crystal & space group & system & lab value & functional & remark & result \\
\hline
C40 vanadium disilicide & P6$_2$22, #180 & - & - & LAK & not checked against measurements & total Fermi surface area, summed over both spins 17.0 Å⁻²; mean Fermi velocity v$_F$ 2.98 ×10⁵ m/s; density of states at the Fermi level 0.610 states/(eV atom) \\
hexafluoroacetylacetone (enol) adsorbed on bare monoclinic ZrO2(-111) & - & intact molecule, surface coverage 0.75 nm^-2 & - & r2SCAN+rVV10 & at best metastable, as a reacted form is lower in r2SCAN+rVV10 & shortest O-Zr bond length between adsorbate and surface 2.13 Å; shortest F-Zr bond length between adsorbate and surface 2.48 Å; shortest C-O bond length between adsorbate and surface 1.39 Å; largest change in C–C bond distance upon adsorption 0.134 Å; largest change in C-O bond length on adsorption 0.133 Å; largest change in C-F bond length on adsorption 0.071 Å \\
aqueous cleavage of the Si-H bond of Si(SiH3)(PH2)(OH)-H (a cluster model of silicon with phosphorus) by F⁻ & - & associative attack at 1 molar etchant, with 3 more water molecules included explicitly & - & ωB97M-V/C-PCM//B3LYP-D4 & this method missed its lab check; no saddle was found, so a constrained structure stands in for it & G$_{rel}$(TS2) at 25 °C (Si–H bond rupture, isolated reactants = 0) 74.1 kJ mol⁻¹ \\
isolated system of one neutral vanadium atom and one neutral cadmium atom & - & minimum-energy electronic state among those found & - & scalar-relativistic r2SCAN & - & E(HOMO) at a distance of 1.2 Å -3.84 eV; E(HOMO) at a distance of 1.3 Å -4.15 eV; E(HOMO) at a distance of 1.4 Å -4.01 eV; E(HOMO) at a distance of 1.5 Å -3.94 eV; E(HOMO) at a distance of 1.6 Å -3.90 eV; E(HOMO) at a distance of 1.8 Å -3.53 eV \\
clean (111) surface of platinum & - & one impact of a neutral 6.8 eV Xe atom, 45° off-normal incidence, aimed along a line 1.37 Å from one top-layer Pt atom and 0.74 Å from another, substrate temperature 0 K, at the instant of maximum force on the projectile & - & r2SCAN+rVV10 on r2SCAN geometries & not checked against measurements; one trajectory, not a mean & potential energy change ΔE$_{pot}$ from the resting slab and far-off projectile 2.32 eV \\
Mg/W co-substituted wurtzite GaN with cation-site fractions of 25% Mg and 8.33% W & - & fully relaxed, single Ga$_{32}$Mg$_{12}$W$_4$N$_{48}$ SQS & - & r2SCAN+rVV10 & this method missed its lab check & ion-clamped dielectric constant perpendicular to c 5.76; ion-clamped dielectric constant parallel to c 5.95 \\
AlCl₃ on fluorinated wurtzite ZnO(0001) (5.6 bridging F/nm²) & - & molecular adsorption, coverage 0.92 nm⁻² & - & rev-vdW-DF2//r2SCAN+rVV10 & not checked against measurements; partly dissociated, with a bond stretched by over 18%; the slab has an unscreened polarization field; at best metastable, as a reacted form is lower in r2SCAN+rVV10; a bond of the surface opens & adsorption energy referenced to half a gas-phase Al$_2$Cl$_6$ molecule -2.62 eV \\
gaseous FeBr(CO)3 & - & name: bromotricarbonyliron & - & binary-encounter-Bethe (BEB) theory on Hartree-Fock orbitals with an ωB97M-V threshold & not checked against measurements; Hartree-Fock's electronic state may differ from DFT's; a ground state's spin is unsure & total electron ionization cross section at 70 eV 13.5 Å²; total electron ionization cross section at 100 eV 13.7 Å²; total electron ionization cross section at 200 eV 11.6 Å²; total electron ionization cross section at 500 eV 7.32 Å²; total electron ionization cross section at 1000 eV 4.59 Å² \\
bulk InP (F-43m) in which 3.12% of the indium sites are occupied by cadmium (impurity density 6.1×10²⁰ cm⁻³) & - & without spin-orbit coupling, r2SCAN+rVV10 cell size and shape kept as before doping, periodically spaced neutral dopants & - & TASK on r2SCAN geometries & the same calculation in HSE06 missed its lab check & optical band gap widening 0.295 eV; optical effective mass of the valence-band holes 0.505 m_e; Drude plasma frequency 1.29 eV \\
trisilicon tetranitride & - & primary N recoil, β-Si$_3$N$_4$, site on a C$_3$ axis, CN = 3 (Si), 182-atom cell, T = 0 K, E$_{PKA}$ = 17.2 eV, initial velocity ≈3° from antiparallel to one PKA→neighbor bond, 58° from parallel to a PKA→neighbor bond, 92° from c, impact parameter b = 1.2 Å to N at 2.5 Å along the path, one MD run & - & RPBE on r2SCAN geometries & not checked against measurements & excess potential energy ΔE$_{pot}$ over the pristine lattice at the trajectory's highest-energy snapshot 13.59 eV \\
aminated monoclinic HfO2(001), with 3.8 bridging NH2 and 3.8 bridging OH per nm² & - & reaction O-H* + SiMe3(NMe2) → O-SiMe3* + HNMe2 (SiMe3(NMe2) = (dimethylamino)trimethylsilane), 1.06 nm² cell, gas at 10 Pa & - & transition-state theory on r2SCAN+rVV10 & this method missed its lab check on sticking probabilities; a lower path may exist; the slab has a lower form; with estimated vibrations & common logarithm of the net per-site reaction rate in s⁻¹ at 150 °C, competition from other reactions ignored -20.9; common logarithm of the net per-site reaction rate in s⁻¹ at 250 °C, competition from other reactions ignored -17.4; common logarithm of the net per-site reaction rate in s⁻¹ at 350 °C, competition from other reactions ignored -15.0; common logarithm of the net per-site reaction rate in s⁻¹ at 450 °C, competition from other reactions ignored -13.2 \\
4H-carborundum & P6$_3$mc, #186 & Sc-on-C substitution, lattice site of multiplicity 2 and Wyckoff letter b, bonded to 4 Si, bond lengths averaging 1.88 Å & SiC (phase not stated): defect level above the valence band 0.5 eV (for Sc, acceptor, thermal activation energy at low concentration) & hybrid DFT (HSE06) & less sure for a partly filled d or f shell; a lower state may be missing; a charge may not be stable; the host's gap may be too narrow; not checked against measurements & (0/1+) defect level above the top of the valence band 2.75 eV; (0/1+) defect level below the bottom of the conduction band 0.39 eV; (1-/0) defect level above the top of the valence band 2.94 eV; (1-/0) defect level below the bottom of the conduction band 0.20 eV \\
niobium subnitride & P$\bar{3}$1m, #162 & Co-on-N substitution, lowest-energy inequivalent site, rich limits bounded by the elemental phases or spontaneous vacancy formation, competing compounds not considered & - & PBEsol on r2SCAN geometries & not checked against measurements & Co impurity formation energy in the Nb-rich limit, referenced to bulk Co 2.50 eV; Co impurity formation energy in the N-rich limit, referenced to bulk Co 5.71 eV \\
gaseous Sn(CH2Ph)Cl3 & - & name: (benzyl)trichlorotin & - & binary-encounter-Bethe (BEB) theory on Hartree-Fock orbitals with an ωB97M-V threshold & not checked against measurements & total electron ionization cross section at 70 eV 26.5 Å²; total electron ionization cross section at 100 eV 25.6 Å²; total electron ionization cross section at 200 eV 20.0 Å²; total electron ionization cross section at 500 eV 11.6 Å²; total electron ionization cross section at 1000 eV 6.98 Å² \\
cyclo[CH$_2$CH$_2$CH$_2$CHCH]/NbSi$_2$(10$\bar{1}$2) adsorption system (Si-terminated surface) & - & - & - & rev-vdW-DF2 & - & minimum adsorbate–surface C–Si distance 1.94 Å; minimum adsorbate–surface C–Nb distance 2.81 Å; minimum adsorbate–surface H–Nb distance 2.22 Å; maximum C–C bond distance in the adsorbate 1.57 Å \\
monoclinic (P21/c) HfO2 with Y on 3.12% of the cation sites and Ta on 3.12% of the cation sites & - & stress-free, one quasi-random Hf30YTaO64 cell & - & r2SCAN+rVV10 & - & mean strain-clamped static permittivity, electronic plus ionic 17.6; lowest eigenvalue of the clamped static dielectric tensor 14.3; intermediate principal component of the static permittivity tensor (clamped) 18.3; greatest principal value of the static relative permittivity tensor at zero strain change 20.0 \\
amorphous In-Zn-O with In:Zn = 1:5 & - & O atom (bonded to 1 In and 3 Zn at 1.97 to 2.15 Å), quenched, defect-free, sample ID 1 & - & DFT (r2SCAN) & such values missed their lab check; a learned potential made the glass & nuclear quadrupole coupling constant C_Q of ¹⁷O 2.24 MHz; quadrupolar asymmetry parameter η$_Q$ 0.81 \\
gas-phase silylation reaction AlCl₃ + SiHCl₃ → Al(SiCl₃)Cl₂ + HCl & - & - & - & ωB97M-V//ωB97X-D3(BJ) & not checked against measurements & enthalpy of activation at 298 K (singlet pathway, from separated reactants) 170.4 kJ mol⁻¹ \\
Pt_Ti defect at a depth of 1.3 Å in Si-terminated C49-TiSi$_2$(021) & - & axes a < c < b, Pt relaxes off the site & - & BEEF-vdW on rescaled rev-vdW-DF2 geometries & the same calculation in rev-vdW-DF2 missed its lab check on pure metals; the real surface would probably be partly covered by its own adatoms & E$_f$(Pt_Ti) with respect to solid Pt and Ti 1.14 eV; segregation energy E$_{seg}$ with respect to the same type of site at a depth of 4.5 Å (negative if this site is favoured) -1.37 eV \\
amorphous InGaZnO4 (cooled at 270 K/ps) & - & O atom (bonded to 1 In, 1 Ga and 1 Zn; to 2 In, 1 Ga and 1 Zn without the defect; 1.81 Å from the defect) at interstitial H (charge -1; as a hydroxyl; nearest metals Ga at 2.4 Å, In at 2.5 Å, Zn at 2.5 Å, In at 2.8 Å and In at 2.8 Å) & - & HSE06 on r2SCAN geometries & such values missed their lab check; a learned potential made the glass; metals trap two of the electrons, and in HSE06 such forms are almost never as stable as charge +1; includes a lasting rearrangement of the glass & nuclear quadrupole coupling constant C_Q of ¹⁷O 4.33 MHz \\
amorphous ZrO2 on amorphous Al2O3 & - & Al atom (bonded to 4 O at 1.71 to 1.85 Å; 2.7 Å from the defect's centre; 4.4 Å into the amorphous Al2O3 from the interface) at an O vacancy (charge +2; 5.2 Å into the amorphous Al2O3 from the interface) in a stack & - & HSE06 ΔSCF & atoms' shifts narrowly missed their lab check; one small model of the interface; includes a wider rearrangement of the stack; the frozen core made Al's shifts 12% off in test molecules & Al 2p binding energy shift relative to the average inside the defect-free amorphous Al$_2$O$_3$ 1.27 eV \\
one Mn atom filling a monovacancy 2.1 Å beneath the Cu(111) surface & - & - & - & RPBE on rescaled rev-vdW-DF2 geometries & the same calculation in rev-vdW-DF2 missed its lab check on pure metals & substitution energy relative to an isolated Mn atom and bulk Cu -2.94 eV; segregation energy E$_{seg}$ with respect to the same type of site at a depth of 4.1 Å (negative if this site is favoured) 0.02 eV \\
Si(100)-(2×1), with one Cl on each dimer atom & - & surface Cl atom (bonded to Zr of the adsorbate; 0.2 Å above the adsorbate-free surface's top heavy atom) beside reacted Zr(NMe2)4 (split into C6H18ClN3Zr (with Cl from the slab, with no bond to the surface) and C2H6N (on Si)), coverage 0.85 per nm² & - & r2SCAN on r2SCAN+rVV10 geometries & other products may be lower & initial-state Bader charge of Cl (no core hole) -0.70 e; Bader charge on Cl in the core-hole state, including the charge of the hole -0.04 e \\
gaseous RhCp(PH3) & - & name: (cyclopentadienyl)(phosphine)rhodium & - & PBE0-D3(BJ)//ωB97X-D3(BJ) & not checked against measurements; a ground state's spin is unsure & IP_vert 6.40 eV; adiabatic ionisation energy 6.11 eV; EA (vertical) 0.54 eV; adiabatic EA 0.88 eV \\